Simulation summary

Within HSE06-D3//r2SCAN+rVV10, 2,2,6,6-tetramethyl-3,5-heptanedione (enol) adsorbed on hydroxylated monoclinic HfO2(-111), with 2.3 terminal OH and 2.3 bridging OH per nm² (associative (non-dissociative) adsorption at 0.57 nm⁻²) (remark: not checked against measurements; at best metastable, as a reacted form is lower in r2SCAN+rVV10) is found to have an adsorption energy (negative if bound) of -1.78 eV. The reaction Si-O + H2 → Si-H + H-O of one molecule with one Si-O bond in organosilicate glass (SiCOH) with one methyl group to three Si (modelled as Si30C10O55H30) (at one 1.63 Å bond picked for a low product, with the attacked Si bonded to 3 O and 1 C, and the leaving O to 2 Si at an angle of 145° to the bond) was studied in r2SCAN+rVV10 (remark: the glass is a bond-switching model), where its zero-point correction to the energy of the molecule beside the bond before it reacts (relative to the free gas and the empty glass) equals 0.05 eV, its zero-point correction to the transition-state energy (relative to the free gas and the empty glass) equals 0.13 eV and its zero-point correction to the reaction energy (from the free gas and the empty glass) equals 0.24 eV. Within r2SCAN+rVV10, the sulfur vacancy near the interface between hexagonal BN and monolayer MoS$_{2}$ (1.5 Å into the monolayer MoS2 from interface 1, total charge 0, reaction: the S vacancy + H2 → 2 H on its cations) (remark: one path at one site in one model; may include a change elsewhere in the stack; a lower spin state wasn't relaxed; only H's modes are counted; not checked against measurements) is found to have a zero-point correction to the forward barrier (with hydrogen) of 0.008 eV, a zero-point correction to the forward barrier (with deuterium) of 0.006 eV, a zero-point correction to the reverse barrier (with hydrogen) of -0.021 eV, a zero-point correction to the reverse barrier (with deuterium) of -0.015 eV, a zero-point correction to the reaction energy (with hydrogen) of 0.029 eV and a zero-point correction to the reaction energy (with deuterium) of 0.021 eV. Within CCSD(T)//ωB97X-D3(BJ), gaseous Ir(SiH3) (name: (silyl)iridium) (remark: not checked against measurements) is found to have a vertical ionization energy of 8.66 eV, an adiabatic ionization energy (the cation is rearranged) of 7.07 eV, a vertical electron affinity of 1.91 eV, an adiabatic electron affinity of 2.06 eV and an anion vertical detachment energy of 2.15 eV. Within PBEsol on r2SCAN geometries, a substitutional Zn impurity at the N site (ZnN) in HfN (hafnium nitride) (space group Fm$\bar{3}$m, No. 225) (Δμ$_{i}$ ≤ 0 and vacancy E$_{f}$ ≥ 0 as the only bounds on the rich limits, no limits from other compounds) (remark: not checked against measurements) is found to have a solution energy (Hf-rich, Zn from bulk Zn) of 3.52 eV and a solution energy (N-rich, Zn from bulk Zn) of 5.42 eV. the reaction C2* → 2 C* on Si-terminated HfSi(210) (axes b < c < a) was studied in rev-vdW-DF2 (remark: this method missed its lab check; the saddle has no imaginary mode on a rigid slab; the surface itself rearranges), where its activation barrier from the adsorbed reactant equals 1.67 eV. Within r2SCAN+rVV10, the SF$_{6}$ adsorption complex on clean Ti(0001) (associative (non-dissociative) adsorption at 0.84 nm⁻²) (remark: the slab's magnetism is unchecked; the slab's magnetism is probably much exaggerated; at best metastable, as a reacted form is lower in r2SCAN+rVV10) is found to have a shortest nonbonded distance from adsorbate F to surface Ti of 3.32 Å and a largest change in S-F bond length on adsorption of 0.010 Å. Within r2SCAN on HSE06 geometries, a substitutional Fe impurity at the Si site (FeSi) in beta-silicon nitride (space group P6$_{3}$/m, No. 176) (charge 0, spin 2, about Cs symmetry, nucleus: N with 3 Si at 1.73 to 1.74 Å, 4.45 Å from the atom with the most spin) (remark: the ground state is unsure; in a test radical the isotropic part was over 25% off the all-electron value) is found to have an isotropic ¹⁴N hyperfine coupling a of -0.36 MHz and an axial ¹⁴N hyperfine coupling b (A∥ = a + 2b) of -0.27 MHz. B solute at the Σ9(114)[1$\bar{1}$0] STGB in bcc W (0.85 nm² per solute atom) was studied in PBEsol (remark: the same calculation in r2SCAN missed its lab check), where its segregation energy from an interstitial site in bulk W (negative if bound) (most stable site) equals -4.15 eV. Within ωB97M-V//ωB97X-D3(BJ), gaseous Nb(NtBu)H2 (name: (tert-butylimido)dihydridoniobium) is found to have a Nb 4d share of the extra electron's orbital in the relaxed anion of 99 % and a root-mean-square radius of the extra electron's orbital in the relaxed anion of 1.3 Å. Within PBEsol (partly with r2SCAN force constants) + T-matrix and Boltzmann transport, a substitutional Zn impurity at the Si site (ZnSi) in 4H-silicon carbide (4H structure, h site of the Si sublattice, defect charge -2, 1 × 10^20 defects per cm³, scattering by free carriers omitted, mean over directions) (remark: the same calculation in r2SCAN missed its lab check on dopants that give free carriers; from a small supercell, whose images affect the defect strongly) is found to have a lattice thermal conductivity at 300 K (with only the defect's mass change) of 240 W/(m K). Within binary-encounter-Bethe (BEB) theory on Hartree-Fock orbitals with an ωB97M-V threshold, gaseous Pt(CO)3(PH3) (name: tricarbonyl(phosphine)platinum) (remark: not checked against measurements; Hartree-Fock's electronic state may differ from DFT's) is found to have an electron-impact ionization rate coefficient (Maxwellian electrons, kT = 2 eV) of 5.4e-16 m³/s, an electron-impact ionization rate coefficient (Maxwellian electrons, kT = 3 eV) of 3.7e-15 m³/s, an electron-impact ionization rate coefficient (Maxwellian electrons, kT = 5 eV) of 2.2e-14 m³/s and an electron-impact ionization rate coefficient (Maxwellian electrons, kT = 10 eV) of 1.1e-13 m³/s.